First-principles data

Within HISS, V_O defect in the interface region of a-HfO2 on a-Al2O3 (4.1 Å from interface 2 in a-HfO2, coordinated by 3 Hf) (remark: one site in one model; the glass itself may hold the carrier; a lower structure may be missing; the same calculation in HSE06 missed its lab check) is found to have a transition level above valence band of amorphous HfO2 (+2/+1) of 5.42 eV.

Within HISS, H_i near the a-HfO2/a-SiO2 interface (site in a-SiO2 at 0.4 Å from interface no. 2, bound to 1 O in the +1 state and to 1 Si in the -1 state) (remark: one site in one model; a metastable level in HSE06; the H stays a proton, with its electrons on the stack's own atoms; the same calculation in HSE06 missed its lab check) is found to have a transition level above valence band of amorphous HfO2 (+1/0) of 5.80 eV.